DFT results

When an NbOI2-type monolayer of NbOCl2 (at +4% strain along the halogen-bridged axis with the other axis held, relaxed from a polar start) is calculated with r2SCAN (remark: not checked against measurements), the lattice parameter along the M–O–M chain direction is 3.881 angstrom, the lattice constant along the halogen-bridged axis is 6.981 angstrom, the height difference h between the uppermost and lowermost atomic planes is 3.85 angstrom, the metal-metal distance alternation across the halogen bridges, long minus short is 0.937 angstrom, the in-plane 2D electric polarization is 148 pC/m and the effective charge from the dipole moment per metal atom divided by its polar displacement is 9.7 e.